Simulation summary

CuC (space group P-3m1) by r²SCAN+rVV10 => mean atomic volume 8.5 Å³/atom
Ag₄WTe₄ (space group P-1, no. 2) by r²SCAN+rVV10 => mean atomic volume 24.2 Å³/atom